Computed values

Crystal & Symmetry & System & Method & Result \\
\hline
RuNi5 intermetallic & No. 59 & (010) surface, film thickness 7.5 Å & r²SCAN & net spin moment 0.9 μB/atom \\
ZrSrSb2O8 & No. 65 & - & GGA-PBEsol & electron band mass 0.33 m0 \\